Co1 Mn1 Ni10 (C2/m, no. 12) was studied in optB88-vdW (remark: doubtful: it includes the strain energy of another functional's geometry), where its formation energy equals -0.03 eV atom⁻¹.
Within r2SCAN+D3(BJ), 1T-SiTe2 (P-3m1) (+2% uniaxial strain along [11-20], other dimensions held) is found to have a mean nearest-neighbor separation of 2.714 Å, a shortest center-to-vertex distance in the Si coordination polyhedron of 2.714 Å and a d_max from Si to its first coordination shell of 2.726 Å.